Simulation summary

Crystal, Case, Theory, Remark, Result
N2 adsorbate on a clean InP(110) substrate, "intact molecule, surface coverage 0.68 nm^-2", rev-vdW-DF2//r²SCAN+rVV10, the same calculation in r2SCAN+rVV10 missed its lab check, ΔE_ads (negative means binding) -0.15 eV
"ScF3(100), fivefold site", "reaction Sc(acnac)2* + F* + Hacnac(g) → Sc(acnac)3* + HF(g) (acnac = 4-iminopent-2-en-2-olate) at a top Sc atom (originally bonded to 5 F), periodic surface cell, 1.62 nm² in area", RPBE//r²SCAN+rVV10, not checked against measurements; a state may be metastable; crowded by its periodic images; includes a rearrangement of the surface, reaction energy of ligand uptake 2.02 eV